Calculated properties

| compound | space group | system | theory | remark | result |
|---|---|---|---|---|---|
| hexagonal Al3C5Zr3 | #194 | crystal structure from r2SCAN | PBEsol + Boltzmann transport with a constant mean free path | the same calculation in r2SCAN missed its lab check; so anisotropic that a polycrystal's value can lie far from the mean; numerically unsure, as it hardly conducts in one direction | ordinary weak-field Hall coefficient at 295 K (negative if electron-like) (field along a) -4.64 ×10⁻¹⁰ m³/C; ordinary weak-field Hall coefficient at 295 K (negative if electron-like) (field along c) -6.19 ×10⁻¹⁰ m³/C; ordinary weak-field Hall coefficient at 295 K (negative if electron-like) (averaged over directions) -5.16 ×10⁻¹⁰ m³/C |
| L12 Pt3Zn | #221 | crystal structure from r2SCAN | HSE06 + Boltzmann transport with a constant relaxation time | the same calculation in r2SCAN missed its lab check on Hall coefficients for a constant mean free path | ordinary weak-field Hall coefficient at 295 K (negative if electron-like) 0.682 ×10⁻¹⁰ m³/C |